Simulation summary

Task: estimate the r2SCAN+rVV10 result for a Bi$_{4}$Au$_{3}$Sm$_{3}$(111) slab in No. 220 (remark: may be polar).
Answer: surface formation energy 1.1 J/m^2

Task: estimate the DFT (r2SCAN) result for elpasolite YNaCs$_{2}$F$_{6}$.
Answer: G-modulus 21 GPa and Young modulus 53 GPa

Task: estimate the r2SCAN+rVV10 result for Bi2Sn2Te5 in P-3m1.
Answer: enthalpy of formation -0.3 eV per atom

Task: estimate the DFT (r2SCAN) result for Mn6Ga29 in P-1.
Answer: bulk modulus B$_{0}$ 77 GPa